Calculated properties

## Ni2TcHf3Sb3 (P3m1, trigonal)
DFT-r2SCAN results
magnetization M: 0.00 μB per atom

## BeOs3Y2 (R-3m, rhombohedral)
DFT-PBEsol results
magnetization M: 0.00 μB per atom

## BiPtBa (P-6m2, hexagonal)
r2SCAN+rVV10 results
magnetization M: 0.00 μB per atom

## CdHgSiTe4 (P-42_1m, tetragonal)
DFT-r2SCAN results
magnetization M: 0.00 μB per atom

## TlLaF4 (P4/mmm)
DFT-r2SCAN results
magnetization M: 0.00 μB per atom

## Pd2TlSe3 (R-3m, rhombohedral)
r2SCAN+rVV10 results
magnetization M: 0.00 μB per atom

## SrK6O4 (P-43m, cubic)
DFT-r2SCAN results
magnetization M: 0.00 μB per atom

## NaPF6 (R-3, rhombohedral)
DFT-r2SCAN results
magnetization M: 0.00 μB per atom

## RuMo3 (Pm-3n, cubic)
DFT-r2SCAN results
magnetization M: 0.00 μB per atom

## Sr2Rb4Sb2O (I4/mmm, tetragonal)
DFT-PBEsol results
magnetization M: 0.00 μB per atom

## Y2CBr2 (R-3m, rhombohedral)
HSE06+D3 results
magnetization M: 0.00 μB per atom

## BiSe2 (C2/m, monoclinic)
r2SCAN+rVV10 results
magnetization M: 0.00 μB per atom

## La2SiO4I2 (P2_1/c, monoclinic)
r2SCAN+D4 results
magnetization M: 0.00 μB per atom

## Au2Mg2Ba (I4/mmm, tetragonal)
DFT-r2SCAN results
magnetization M: 0.00 μB per atom

## HgZr3N (Pm-3m, cubic)
DFT-PBEsol results
magnetization M: 0.00 μB per atom

## YTlTe2 (R3m, rhombohedral)
r2SCAN+rVV10 results
magnetization M: 0.00 μB per atom